Simulation summary

NbCoAl5 (P4/mmm), Ir substituting for Co, 1 in 4; optB88-vdW (remark: doubtful: it includes the strain energy of another functional's geometry); substitutional energy: -0.7 eV
As3 Ba2 Pd3 (Immm, orthorhombic), point defect Ca_Ba (next to 8 As and 6 Pd), 1 in 8; PBEsol; substitutional energy: 0.2 eV
InAl5P6 (C222), Si substituting for P (next to 3 Al and 1 In), 1 in 12; WC (remark: doubtful: it includes the strain energy of another functional's geometry); substitutional energy: 2.3 eV
BaSr3O4 (Pm-3m), S substituting for O (next to 6 Sr), 1 in 16; HSE06 (remark: doubtful: it includes the strain energy of another functional's geometry); substitutional energy: 1.5 eV
Al1 B2 Fe2 (Cmmm, orthorhombic), point defect Ni_Fe, 1 in 10; TM (remark: doubtful: it includes the strain energy of another functional's geometry); substitutional energy: 0.5 eV
AlB2-type zirconium diboride, point defect La_Zr, 1 in 8; r²SCAN+SOC; substitutional energy: 4.1 eV
Al2 C5 Si2 Zr2 (R-3m, rhombohedral), point defect B_C (4-fold site), 1 in 15; r²SCAN+D3(BJ); substitutional energy: 1.8 eV
CsCl-type VRu, point defect Hf_V, 1 in 16; PBEsol; substitutional energy: -0.5 eV
Hf4 S3 Se4 Te1 (P3m1, trigonal), point defect Lu_Hf (site 2 of 4), 1 in 12; SCAN+rVV10; substitutional energy: 0.0 eV
Be2 Se1 Te5 Zn4 (Cm, monoclinic), point defect Li_Zn (site 4 of 4), 1 in 12; HSE06; substitutional energy: 0.3 eV
Al3 As2 Ga3 P4 (P-4m2, tetragonal), point defect Sn_Ga (next to 4 As), 1 in 12; BEEF-vdW (remark: doubtful: it includes the strain energy of another functional's geometry); substitutional energy: 1.6 eV
orthorhombic ruthenium diboride, point defect Al_Ru, 1 in 8; LDA (remark: doubtful: it includes the strain energy of another functional's geometry); substitutional energy: 1.7 eV